[r2SCAN] VPdS2 [P-6m2]: basal-plane resistivity scaling figure of merit (ρ0λ) = 15.37 10⁻¹⁶ Ω m², (ρλ)_c = 21.78 10⁻¹⁶ Ω m²
[r2SCAN] Zr2AuAg [P4mm]: basal-plane resistivity scaling figure of merit (ρ0λ) = 12.73 10⁻¹⁶ Ω m², (ρλ)_c = 17.51 10⁻¹⁶ Ω m²
[r2SCAN] rock-salt ZrN [Fm-3m], -1.5% biaxial strain in the (111) plane: basal-plane resistivity scaling figure of merit (ρ0λ) = 6.907 10⁻¹⁶ Ω m², (ρλ)_c = 6.783 10⁻¹⁶ Ω m², energy relative to the unstrained structure = 7.324 meV/atom, mean biaxial stress (tension positive) = -6.824 GPa
[r2SCAN] Ti2AlC [R3m]: basal-plane resistivity scaling figure of merit (ρ0λ) = 13.68 10⁻¹⁶ Ω m², (ρλ)_c = 114.4 10⁻¹⁶ Ω m²